Computed values

face-centered cubic Th (100) deposited on tetragonal BaHI (001); r2SCAN+rVV10 (remark: this method failed a lab check: work of separation); ideal work of separation (W$_{sep}$): 0.47 J m-2
CsCl-type PrMg (100) deposited on tetragonal Cu$_{2}$ZnGeSe$_{4}$ (001); r2SCAN+rVV10 (remark: this method failed a lab check: work of separation); ideal work of separation (W$_{sep}$): 3.30 J m-2
rutile-type RuO$_{2}$ (101) deposited on grossite CaAl$_{4}$O$_{7}$ (100); r2SCAN+rVV10 (remark: this method failed a lab check: work of separation); ideal work of separation (W$_{sep}$): 1.18 J m-2
bcc Cr (110) deposited on orthorhombic Si$_{2}$N$_{2}$O (110); r2SCAN+rVV10 (remark: this method failed a lab check: work of separation); ideal work of separation (W$_{sep}$): 2.49 J m-2
P63/mmc TaS2(0001) on R-3m PdCoO2(0001); r2SCAN+rVV10; ideal work of separation (W$_{sep}$): 3.08 J m-2; shortest film–substrate distance: 2.26 Å; contact potential difference Φ(TaS$_{2}$) − Φ(PdCoO$_{2}$): 1.55 eV
C2/m NbTe2(20-1) on P63/mmc Zn(0001); r2SCAN+rVV10; ideal work of separation (W$_{sep}$): 0.60 J m-2; shortest film–substrate distance: 2.78 Å; contact potential difference Φ(NbTe$_{2}$) − Φ(Zn): 0.76 eV
Cr (110)/Ga-terminated Ti$_{2}$GaC (0001) (211 MAX structure); r2SCAN+rVV10; separation work: 3.50 J m-2; work of adhesion (lesser of the work of separation and twice the metal surface energy): 3.50 J m-2; interface spacing: 2.11 Å
Tl (0001)/Sr-terminated SrSnO$_{3}$ (010) (orthorhombic perovskite structure); r2SCAN+rVV10 (remark: this method failed a lab check: a work of adhesion's change between two substrates); separation work: 0.62 J m-2; work of adhesion (lesser of the work of separation and twice the metal surface energy): 0.62 J m-2; wetting angle θ: 71 deg
cubic Laves phase MgCu$_{2}$ (100) deposited on orthorhombic InGaN$_{2}$ (010) [wurtzite (10-10)]; r2SCAN+rVV10 (remark: this method failed a lab check: work of separation); ideal work of separation (W$_{sep}$): 2.16 J m-2
anti-ThCr2Si2-type Gd$_{2}$BiO$_{2}$ (001) deposited on monoclinic ZrSe$_{3}$ (001); r2SCAN+rVV10 (remark: this method failed a lab check: work of separation); ideal work of separation (W$_{sep}$): 2.47 J m-2
cubic BaO (100) deposited on hexagonal Na$_{3}$Sb (0001); r2SCAN+rVV10; ideal work of separation (W$_{sep}$): 0.52 J m-2; shortest film–substrate distance: 2.27 Å; interface dipole potential step ΔV: -0.83 eV
Pm-3m HoMg(110) on F-43m BeSe(110); r2SCAN+rVV10 (remark: this method failed a lab check: work of separation); ideal work of separation (W$_{sep}$): 1.51 J m-2
Cu3Au-type NbIr$_{3}$ (110) deposited on cubic LaAlO$_{3}$ (110); r2SCAN+rVV10 (remark: this method failed a lab check: work of separation); ideal work of separation (W$_{sep}$): 2.46 J m-2
hexagonal MoTe$_{2}$ (0001) deposited on cubic GaN (110); r2SCAN+rVV10; ideal work of separation (W$_{sep}$): 0.50 J m-2; shortest film–substrate distance: 3.02 Å; interface dipole potential step ΔV: -0.62 eV
orthorhombic IrSi (010) deposited on monoclinic ZrSe$_{3}$ (001); r2SCAN+rVV10 (remark: this method failed a lab check: work of separation); ideal work of separation (W$_{sep}$): 1.22 J m-2
Ia-3 In2O3(110) on Fm-3m K2S(110); r2SCAN+rVV10; ideal work of separation (W$_{sep}$): 1.30 J m-2; shortest film–substrate distance: 2.45 Å; interface dipole potential step ΔV: 1.51 eV
monoclinic NbTe$_{2}$ (10-1) deposited on cubic La$_{2}$Hf$_{2}$O$_{7}$ (110); r2SCAN+rVV10 (remark: this method failed a lab check: work of separation); ideal work of separation (W$_{sep}$): 0.38 J m-2
body-centered cubic W (110) deposited on tetragonal MgAs$_{4}$ (100); r2SCAN+rVV10 (remark: this method failed a lab check: work of separation); ideal work of separation (W$_{sep}$): 2.54 J m-2
tetragonal TiAl (001) deposited on tetragonal Cu$_{2}$ZnSiTe$_{4}$ (001); r2SCAN+rVV10 (remark: this method failed a lab check: work of separation); ideal work of separation (W$_{sep}$): 3.19 J m-2
tetragonal BiOI (001) deposited on cubic GaP (110); r2SCAN+rVV10; ideal work of separation (W$_{sep}$): 0.19 J m-2; shortest film–substrate distance: 3.63 Å; interface dipole potential step ΔV: -0.06 eV
cubic GeTe (100) deposited on cubic ZrO$_{2}$ (111); r2SCAN+rVV10; ideal work of separation (W$_{sep}$): 0.44 J m-2; shortest film–substrate distance: 1.90 Å; interface dipole potential step ΔV: 0.75 eV
wolframite-type InNbO$_{4}$ (110) deposited on cubic ZnTe (110); r2SCAN+rVV10; ideal work of separation (W$_{sep}$): 0.48 J m-2; shortest film–substrate distance: 1.94 Å; interface dipole potential step ΔV: -0.01 eV
face-centered cubic Pd (100) deposited on zinc-blende BN (110); r2SCAN+rVV10 (remark: this method failed a lab check: work of separation); ideal work of separation (W$_{sep}$): 1.89 J m-2
tetragonal CsAgO (101) deposited on orthorhombic SrCaGe (101); r2SCAN+rVV10; ideal work of separation (W$_{sep}$): 0.65 J m-2; shortest film–substrate distance: 2.32 Å; interface dipole potential step ΔV: -2.02 eV